PBE run on α-CoSO4, Cl_O (1-fold site), substitution level 1/24 finished: net μ_spin per cell = 17 μB, maximum spin magnetic moment on a single atom = 2.461 μB
LDA+U run on beta-V2O5, Vac_V× (9-fold site), 28-site supercell finished: net μ_spin per cell = 2.996 μB, maximum spin magnetic moment on a single atom = 1.034 μB
PBE run on GaLiNa2As2 (space group Cmce, orthorhombic), Ge_As (site 1 of 2), substitution level 1/8 (remark: doubtful: the moment doesn't fit the electron count, so bands are partly filled on this k-mesh) finished: net μ_spin per cell = 0.685 μB, maximum spin magnetic moment on a single atom = 0.071 μB
PBE0 run on AlGa4InP6 (space group P3m1, trigonal), Ti_Ga (site 1 of 4), substitution level 1/12 finished: net μ_spin per cell = 1 μB, maximum spin magnetic moment on a single atom = 0.869 μB
PBE run on RbYF4 (space group R-3m), Zr substituting for Y, 1 in 4 finished: net μ_spin per cell = 1 μB, maximum spin magnetic moment on a single atom = 1.065 μB
LDA run on Ga5InN6 (space group P1, triclinic), V_Ga× (site 4 of 5), 24-site supercell (remark: doubtful: the moment doesn't fit the electron count, so bands are partly filled on this k-mesh) finished: net μ_spin per cell = 2.887 μB, maximum spin magnetic moment on a single atom = 0.736 μB
PBE+D3(BJ) run on CdCl2-type NiCl2, Se_Cl, 12.5% Se doping, -4.5% biaxial strain in the (0001) plane finished: net μ_spin per cell = 7 μB, maximum spin magnetic moment on a single atom = 1.410 μB
PBE+D3(BJ) run on InTe (space group P63/mmc, hexagonal), Cd_In, substitution level 1/16 (remark: doubtful: the moment doesn't fit the electron count, so bands are partly filled on this k-mesh) finished: net μ_spin per cell = 0.520 μB, maximum spin magnetic moment on a single atom = 0.022 μB